First-principles data

Formula & Symmetry & Method & Formation enthalpy [eV/atom] \\
\hline
Zn$_{3}$Al$_{2}$Si$_{3}$N$_{8}$ & Pm & DFT-r2SCAN & -0.74 \\
MgBeSn$_{2}$As$_{4}$ (magnesium beryllium tin arsenide) & I$\bar{4}$ & r2SCAN+D3(BJ) & -0.30 \\